compound; theory; result
Fe-for-S substitution in a freestanding 2H-phase WS2 monolayer; dielectric-dependent range-separated hybrid r2SCAN; "stable defect charge q (EF = midgap) 0.00 e; highest stable charge state 1 e; most negative stable charge state -1 e"
(F_Se–V_Se) pair, both in one Se plane, in free-standing trigonal-prismatic (2H) monolayer WSe2; dielectric-dependent range-separated hybrid r2SCAN; "stable defect charge q (EF = midgap) 0.00 e; highest stable charge state 1 e; most negative stable charge state -1 e"
O_i (intralayer) in free-standing monolayer 2H-MoTe2; HSE; "stable defect charge q (EF = midgap) 0.00 e; sole stable charge state 0.00 e"
an adatom of S on free-standing monolayer MoS2 (2H) under 2% biaxial tension; rev-vdW-DF2; stable defect charge q (EF = midgap) 0.00 e
Pt-for-Se substitution in a freestanding 2H-phase MoSe2 monolayer; HSE; "stable defect charge q (EF = midgap) 0.00 e; highest stable charge state 0.00 e; most negative stable charge state -1 e"
Nb on B's site in free-standing monolayer h-BN; dielectric-dependent range-separated hybrid r2SCAN; "stable defect charge q (EF = midgap) 0.00 e; highest stable charge state 1 e; most negative stable charge state -1 e"